DFT results

1. CoPd2 in Immm: BEEF-vdW lowest zone-center optical phonon frequency (negative if imaginary) 124.1 1/cm
2. rhombohedral Mo$_{2}$GaC in R3m: DFT-PBEsol lowest zone-center optical phonon frequency (negative if imaginary) 117.8 1/cm
3. Zr2MoCu in P4/mmm: DFT-PBEsol lowest zone-center optical phonon frequency (negative if imaginary) 100.7 1/cm
4. BaCuGa2 in Cmcm: DFT-r2SCAN lowest zone-center optical phonon frequency (negative if imaginary) 53.51 1/cm